Calculated properties

- InGaZnO4 with an amorphous structure, Ga atom (bonded to 4 O; 3.94 Å from the defect) at interstitial H (charge +1; as a hydroxyl; nearest metals Zn at 2.4 Å, In at 2.7 Å, In at 2.9 Å, Zn at 2.9 Å and In at 2.9 Å): HSE06 on r2SCAN geometries (remark: such values missed their lab check; a learned potential made the glass; includes a lasting rearrangement of the glass) ⁷¹Ga quadrupolar coupling constant C_Q 12.4 MHz
- MeSO3H adsorbed on amorphous SiO2 with 4.1 F per nm², coverage 0.69 per nm², intact: r2SCAN+rVV10 in VASP (remark: not checked against measurements; one small patch, and a learned potential made the glass; the surface is metastable, as it has a lower form) E_ad (negative values indicate attraction to the surface) -0.69 eV